Simulation summary

Task: estimate the TPSS result for the neutral point defect v_Ti (3-fold site) in Ti8C5 (space group R-3m) (cell size N_atoms = 26).
Answer: density of states within about 0.4 eV of the Fermi energy 0.610 states/eV per atom

Task: estimate the PBEsol result for CoSn2 (cobalt distannide) (space group I4/mcm).
Answer: density of states within about 0.4 eV of the Fermi energy 0.537 states/eV per atom

Task: estimate the PBE result for Al3V3N8 (space group P-6) (remark: doubtful).
Answer: density of states within about 0.4 eV of the Fermi energy 0.160 states/eV per atom

Task: estimate the LDA result for a neutral Ge vacancy (site 1 of 5) in Sn2Ge5Si (space group R3m) (32-atom cell).
Answer: density of states within about 0.4 eV of the Fermi energy 0.220 states/eV per atom